Computed values

With isotropic Eliashberg theory in PBEsol, we obtain for A15 Mo3Pt (Pm-3n) a superconducting transition temperature from isotropic Eliashberg theory of 7.7 K. Measurements on it find a superconducting temperature of 4.56 K (A15). With isotropic Eliashberg theory in r2SCAN, we obtain for fluorite-type H$_2$Rh a superconducting transition temperature from isotropic Eliashberg theory of 0.2 K.